Crystal, Symmetry, Method, Result
AuSn2Se, R-3m, r2SCAN+rVV10, unscreened plasma energy of free electrons 7.07 eV; least unscreened plasma energy over polarisations 6.84 eV; lowest plasmon 12.76 eV; plasmonic quality −ε1/ε2 at 633 nm 0.56; sunlight absorbed by an opaque piece 26 %; daylight through a 10 nm film 15 %
RbErGeBr6, P312, r2SCAN+rVV10, energy of formation -1.58 eV/atom